| compound | symmetry | system | method | remark | substitution energy [eV] |
|---|---|---|---|---|---|
| FePSe | P21/c | Te replacing P (Te_P), 1 in 12 | r2SCAN+rVV10 | doubtful: it includes the strain energy of another functional's geometry | 1.17 |
| chalcopyrite-type zinc tin diphosphide | - | Si replacing Zn (Si_Zn), 1 in 8 | PBEsol | - | 1.47 |
| W3MoS3Te5 | P1 | P substituting for S (site 3 of 3), 1 in 6 | r2SCAN+rVV10 | - | 1.38 |
| K3YB2O6 | Pnnm | S substituting for O (site 2 of 2), 1 in 24 | PBEsol | - | 3.29 |